Calculated properties

Formula  Space group  Case  Theory  Remark  Result
Hf2ZrNbO8  Amm2  +0.75% uniaxial strain along [100]  GGA-PBEsol  -  calculated band gap 0.00 eV
InFe$_{2}$P  P2$_{1}$  -  LAK  doubtful: it includes the strain energy of another functional's geometry  energy of formation 0.38 eV per atom
Hg$_{4}$SSe$_{3}$  Cm  -  DFT-LDA  without LO-TO splitting  top optical phonon 251 cm⁻¹
Al$_{2}$NP  P-6m2  external pressure of 2 GPa  r²SCAN  -  calculated band gap 0.00 eV
CoCuAl2  P4/mmm  -  GGA-PBEsol  doubtful  net moment 0.08 μB per atom
tetragonal ordered Ba₀.₅Ca₀.₅TiO₃  No. 99  -  PW91  doubtful: it includes the strain energy of another functional's geometry  energy of formation -3.12 eV per atom
Cr$_{4}$CN$_{3}$  Pmmm  -  GGA-PBE  -  density of states within about 0.2 eV of the Fermi level 0.796 states/eV per atom; spin polarisation near the Fermi level 40.53 %; largest spin moment on one atom 2.295 μB
4H-silicon carbide  P6$_{3}$mc  uniaxial strain ε = -1% along [11-20]  Tersoff (force field)  -  lowest optical phonon at the zone centre (negative if imaginary) 215.6 cm⁻¹